Q: What does r²SCAN+rVV10 give for the reaction Ru(tmm)(CO)3 → Ru(tmm)(CO)2* + CO* (Ru(tmm)(CO)3 = tricarbonyl(trimethylenemethane)ruthenium) at a full inhibitor layer of FC6H4NH2 (bound by FC6H4NH2 → C6H5NF* + ½ H2; 2.5 per nm²), less one molecule per cell, on bare Ru(0001) (1.57 nm² cell) (remark: not checked against measurements; the top may be a constrained point on the way into the layer)?
A: The apparent activation energy relative to the separated reactants is -0.28 eV and the ΔETS, inhibited minus uninhibited surface, each at its best site is 3.66 eV.

Q: What does ωB97M-V//r²SCAN+rVV10 give for the reaction O-H* + HfCl4 → O-HfCl3* + HCl at a full inhibitor layer of imidazole (bound by imidazole + OH* → C3H3N2* + H2O; 3.3 per nm²) on OH-terminated amorphous HfO2 (6.7 OH nm⁻²) (in-plane cell area 1.19 nm²) (remark: not checked against measurements; an unconfirmed saddle; one patch of a glass that a learned potential made)?
A: The apparent activation energy relative to the separated reactants is -1.20 eV, the surface reaction barrier starting from the adsorbed state is 1.12 eV and the ΔETS, inhibited minus uninhibited surface, each at its best site is 0.40 eV.

Q: What does r²SCAN+rVV10 give for the reaction [C5H4N]* + Mo(CO)6 → [C5H4N]Mo(CO)5* + CO at a full inhibitor layer of pyridine (bound by pyridine → C5H4N* + ½ H2; 4.5 per nm²), less one molecule per cell, on bare TiN(100) surface (in-plane cell area 1.78 nm²) (remark: not checked against measurements; from a constrained structure, not a true saddle)?
A: The apparent activation energy relative to the separated reactants is 3.54 eV.

Q: What does r²SCAN+rVV10 give for the reaction MoO2Cl2 → MoO2Cl* + Cl* at a full inhibitor layer of aniline (bound by aniline → C6H6N* + ½ H2; 3.7 per nm²) on clean Cu(110) surface (in-plane cell area 1.08 nm²) (remark: not checked against measurements; an inhibitor lifts off the surface, over an unknown barrier; includes a rearrangement of the surface; the inhibitors move aside, over an unknown barrier; the top may be a constrained point on the way into the layer)?
A: The apparent activation energy relative to the separated reactants is 0.46 eV.

Q: What does optB88-vdW//r²SCAN+rVV10 give for the reaction Hf(MeCp)2Me(OMe) → C14H19HfO* + H* (by C-H scission; Hf(MeCp)2Me(OMe) = methoxo(methyl)bis(methylcyclopentadienyl)hafnium) at a full inhibitor layer of butanethiol (bound by BuSH → C4H9S* + ½ H2; 6.1 per nm²), less one molecule per cell, on bare W(110) (1.48 nm² cell) (remark: not checked against measurements; an unconfirmed saddle; the reference layer relaxed to a lower form)?
A: The apparent activation energy relative to the separated reactants is 1.34 eV, the surface reaction barrier starting from the adsorbed state is 2.30 eV and the ΔETS, inhibited minus uninhibited surface, each at its best site is 3.57 eV.

Task: estimate the rev-vdW-DF2//r²SCAN+rVV10 result for the reaction [C2H3O2]* + CoCp(CO)2 → [C2H3O2]Co(C5H5)(CO)* + CO (CoCp(CO)2 = dicarbonyl(cyclopentadienyl)cobalt) at a full inhibitor layer of acetic acid (bound by AcOH + OH* → C2H3O2* + H2O; 0.7 per nm²) on methylated a-SiO2 slab modeling SiOCH, bearing 2.8 Si-CH3 groups and 1.4 OH groups per nm² (in-plane cell area 1.45 nm²) (remark: not checked against measurements; one patch of a glass that a learned potential made; the slab may have a lower form).
Answer: apparent activation energy relative to the separated reactants 1.64 eV, surface reaction barrier starting from the adsorbed state 2.22 eV, ΔE, separated reactants → adsorbed products 1.20 eV and overall reaction energy, separated reactants to separated products 1.41 eV